cubic TiN (Fm-3m), close-packed B-type step (triangular microfacet) on the N-terminated (111) surface, unreconstructed, one layer high, from the vicinal (332) surface with terraces 13.8 Å wide, second lowest-energy edge termination in PBEsol at midway chemical potentials, whose least coordinated atom is N with 2 neighbours, with 0.33 more N atoms per period than the crystal and its terraces would have, mean over the N atoms with 3 neighbours within 2.53 Å
functional: PBEsol
outward relaxation perpendicular to the vicinal surface relative to the bulk-terminated position: -0.20 Å
mean bond strain with respect to the bulk crystal: -9.6 %

the gas-phase abstraction Ir(MeCp)(chd) + H → Ir(cyclo[C(CH2)CHCHCHCH])(chd) + H2, chd: 1,3-cyclohexadiene
functional: ωB97M-V//ωB97X-D3(BJ)
remark: this method missed its lab check on activation energies
ΔH‡(298 K) relative to separated reactants on the doublet surface: 31.0 kJ/mol

gas-phase dissociation InMe(hfac)⁺ → InMe + hfac⁺ (rearranged), hfac: hexafluoroacetylacetonato
functional: ωB97M-V//ωB97X-D3(BJ)
remark: not checked against measurements
E_diss at 0 K: 6.03 eV

WF₆* + BH₂* → WF₅* + BH₂F* on W(110)
functional: harmonic transition-state theory on optB88-vdW//rev-vdW-DF2
remark: the same calculation in rev-vdW-DF2 missed its lab check on barriers; an adsorbed state has a lower form, perhaps behind a barrier; the path may rise further; only an estimate, as no saddle converged; further bonds break past the saddle
base-10 logarithm of the per-site forward rate constant in s⁻¹ at 200 °C and unit coverages: 7.8
base-10 logarithm of the per-site forward rate constant in s⁻¹ at 300 °C and unit coverages: 8.5
base-10 logarithm of the per-site forward rate constant in s⁻¹ at 400 °C and unit coverages: 9.0

homogeneous gas-phase protolytic reaction between Ir(CH₂CHCH₂)(CO)₃ and N₂H₄ producing Ir(NH₂NH)(CO)₃ and CH₃CHCH₂
functional: ωB97X-D3(BJ)
interatomic distance R(Ir-N) of the newly created bond in the first product: 1.97 Å
Ir-N Mayer BO (bond formed, product 1): 0.82
first product's Hirshfeld charge on iridium: 0.01 e
H-C distance (new bond, second product): 1.10 Å
Mayer bond order (MBO) of the newly formed H–C bond in the second product: 0.96

a-InGaZnO₄ at a low density of 5.24 g/cm³, nearest metal to an H on metal at an O vacancy holding one H (charge -1; with two electrons trapped on metals)
functional: r2SCAN ΔSCF
remark: not checked against measurements; a learned potential made the glass; some sites may ionize in a larger cell; some sites include a lasting rearrangement of the glass; most sites are probably less stable than at charge +1
intersite spread in the chemical shift of the Ga 2p photoelectron binding energy (1σ, restricted to the 15 sites where that atom is Ga): 0.28 eV

one antimony atom incorporated on the cobalt sublattice of CoSi at 3.0 Å below the Co/Si-terminated (100) face
functional: r2SCAN+rVV10 on rescaled rev-vdW-DF2 geometries
remark: the same calculation in rev-vdW-DF2 missed its lab check on pure metals; the slab may have a lower magnetic state; the clean slab may be magnetic; run without spin, though it may be magnetic; metastable, as a structure with a displaced host atom lies over 1 eV lower
E_sub (Sb from SbH₃(g) − 3/2 H₂(g), Co to FM bulk Co): 3.51 eV

Ta(NMe2)5 adsorbed on β-Si3N4(0001) with 6.0 OH and 6.0 NH per nm², coverage 0.67 per nm², reacted: TaC10H31N5 (with H from the surface, unbound)
functional: HSE06-D3//r2SCAN+rVV10
remark: not checked against measurements; the surface is metastable, as it has a lower form; other products may be lower
reactive adsorption energy relative to the gas-phase molecule (negative = exothermic): -1.43 eV

bare W(110) versus amorphous Si3N4 with 4.3 NH2 and 4.3 NH per nm², initial uptake of bis(cyclopentadienyl)dimethylhafnium after the inhibitor (dimethylamino)trimethylsilane (100 Pa; a layer with a one-molecule gap in each cell wherever it stays), precursor at 10 Pa
functional: transition-state theory on r2SCAN+rVV10 (no better than guessing on published processes)
remark: this method missed its lab check on sticking probabilities; first steps on ideal surfaces, not a film's selectivity; one patch of a glass that a learned potential made; the slab has a lower form; this approach missed its lab check on selectivity; uptake on W(110) may be too high
log10 of the uptake rate ratio of W(110) to Si₃N₄ at 150 °C: 8.1
log10 of the uptake rate ratio of W(110) to Si₃N₄ at 250 °C: 7.9
log10 of the uptake rate ratio of W(110) to Si₃N₄ at 350 °C: 7.1

wurtzite GaN with 25% Sc on the cation sublattice, single-domain (0001) epitaxial film, +3% biaxial strain, alloy modeled by one Ga₃₆Sc₁₂N₄₈ SQS
functional: r2SCAN
remark: not checked against measurements
elastic tensor component C11: 265 GPa
elastic tensor component C12: 108 GPa
elastic tensor component C13: 105 GPa
elastic tensor component C33: 211 GPa
elastic tensor component C44: 93 GPa

a-In–Ga–Zn–O with cation ratio In:Ga:Zn = 3:1:1, O atom (bonded to 3 In; 3.91 Å from the defect) at interstitial H (charge -1; as a hydroxyl; nearest metals In at 2.4 Å, In at 2.5 Å, In at 2.9 Å, Ga at 2.9 Å and Ga at 3.3 Å)
functional: r2SCAN
remark: such values missed their lab check; a learned potential made the glass; metals trap two of the electrons, and in HSE06 such forms are almost never as stable as charge +1
electric quadrupole coupling constant C_Q of the O-17 nucleus: 4.13 MHz
asymmetry parameter η of the electric field gradient tensor: 0.40

a-InGaO (In:Ga = 1:1), O atom (bonded to 1 In and 2 Ga; 2.62 Å from the defect) at interstitial H (charge -1; as H on metal; nearest metals Ga at 1.7 Å, In at 2.0 Å, Ga at 3.3 Å, In at 3.3 Å and In at 3.4 Å)
functional: LAK on r2SCAN geometries
remark: such values missed their lab check; a learned potential made the glass; usually not the lowest form at this charge
electric quadrupole coupling constant C_Q of the O-17 nucleus: 6.10 MHz